MnO6RhTe in P-31c, at 600 K by r2SCAN+U -> frequency below which heat is carried (50%) 77 cm-1, frequency below which heat is carried (90%) 188 cm-1
BeHg3Te4 in P-43m by r2SCAN+rVV10 -> nearest neighbours (Be–Te) 2.47 Å, nearest neighbours (Hg–Te) 2.82 Å